Simulation summary

compound  symmetry  functional  atomic volume [Å³ per atom]
LaY2TaO7  Cmcm  r²SCAN+rVV10  14
Ga₃Rb  #119  r²SCAN+rVV10  24
Ga₄GeSb₂Se  #82  DFT (r2SCAN)  26
filled skutterudite Ru₄BaSb₁₂  -  DFT (r2SCAN)  24
ZnV₃  #223  DFT (r2SCAN)  14
PtCa₂O₄  #139  DFT (r2SCAN)  13
AlGaZnO₄  #74  DFT (r2SCAN)  10
AlCa₃  #221  DFT (r2SCAN)  32
InCdAsS  #160  hybrid DFT (HSE06)  27
AlZnSbTe  #160  r²SCAN+rVV10  29
V₂MgTeO₇  #2  DFT (r2SCAN)  13
VMnCsF₆  #74  r²SCAN+U  17
Mn₃Ag₄O₈  #155  DFT (r2SCAN)  12
Pd₂MgCa₂  #71  DFT-PBEsol  22
BeCd₂Te₃  #36  DFT (r2SCAN)  30
Sr₂GeO₄  #14  DFT (r2SCAN)  15